Formula, Symmetry, Method, Remark, E_form [eV atom⁻¹]
GaAl₅P₃Sb₃, Pmm2, TM, -, -0.24
BaAuO₂, P6₃/mmc, MACE-MPA-0 (machine-learned potential), -, -1.52
K2NbCl2Br4, C2/m, PET-OMAD-S (machine-learned potential), -, -1.48
Sc₇Rh₂Se₂, Imm2, PET-OMat-S (machine-learned potential), -, -0.98
VCrCl₄I₂, C2/m, optPBE-vdW, not the ground state, -1.17
Ba₂CaCu₂ZnO₆, P4/mmm, SevenNet-l3i5 (machine-learned potential), -, -1.77
Co3Si, Pmmn, r2SCAN meta-GGA, -, -0.18
Hf₅Nb₃In₄, Cm, GGA-PBEsol, doubtful: it relaxed to a cell whose proportions differ from the given one's by over 8%, -0.11
YIrZn, Cmcm, PET-OMAD-S (machine-learned potential), -, -0.65
LaNi₂GeSb, P4/nmm, PET-OMat-S (machine-learned potential), -, -0.73
Ta₂MoN₃, Pmc2₁, r2SCAN meta-GGA, -, -0.94
Zn₃Al₃As₂PS₃, Cm, GGA-PBEsol, -, -0.65
CaLa₂Ni₂, Cmmm, MACE-MPA-0 (machine-learned potential), -, -0.27
Rb₄Ag₂PAs, Amm2, GGA-PBEsol, -, -0.33
Ta3W4N7, P-6m2, DFT-LDA, doubtful: it includes the strain energy of another functional's geometry, -0.94
Ba₄Mg₃, I4/mmm, r2SCAN meta-GGA, doubtful: it includes the strain energy of another functional's geometry, 0.01
HfIrSn, Pnma, SCAN, doubtful: it includes the strain energy of another functional's geometry, -0.61
V₃MnGa₂C₂, P3m1, HSE06 hybrid DFT, doubtful, -0.46
ZnCd₂In₃P₃Se₃, Cm, PET-MAD-S 1.6 (machine-learned potential), -, -0.57
CsLi5Bi2, P3m1, GGA-PBEsol, -, -0.49
Zr4Se7S, R3m, DFT-LDA, doubtful: it includes the strain energy of another functional's geometry, -1.35
Hf7Zr3, Immm, HSE06 hybrid DFT, doubtful: it includes the strain energy of another functional's geometry, 0.07
Y₂InN, Cmcm, r2SCAN meta-GGA, -, -1.23
HgZn3SSe3, Cm, r2SCAN meta-GGA, -, -0.71
ordered CoGe₀.₂Si₀.₈, P4/m, r2SCAN meta-GGA, -, -0.18
Ca₃PdNi, P2₁/m, optB88-vdW, -, -0.47
IrRuPt₈Ni₂Si₈, Pm, r²SCAN+rVV10, doubtful: it includes the strain energy of another functional's geometry, -0.58
Ag3TeSeS2F, Cm, SevenNet-0 (machine-learned potential), -, -0.33
CaPtH₄, Immm, DFT-LDA, doubtful: it includes the strain energy of another functional's geometry, -0.60
NbPd₃Au₅, Imm2, PET-OMAD-S (machine-learned potential), -, -0.19
Co₃PtNi₂, C2/m, r²SCAN+rVV10, doubtful: it includes the strain energy of another functional's geometry, -0.02
ordered Sc₀.₅Ga₀.₅N, R3̄m, LAK, doubtful: it includes the strain energy of another functional's geometry, -1.10